Si(001) with an overlayer of SiO2, Si atom (bonded to 4 Si at 2.34 to 2.37 Å; 4.4 Å from the defect's centre; 2.4 Å into the Si from the interface) at P on Si's site with added H (charge 0; 3.2 Å into the Si from the interface) in a stack by r²SCAN ΔSCF on HSE06 geometries (remark: atoms' shifts narrowly missed their lab check; one small model of the interface; the frozen core made Si's shifts 12% too large in test molecules) => binding-energy shift of the Si 2p photoemission line from its mean position in the defect-free Si interior -0.21 eV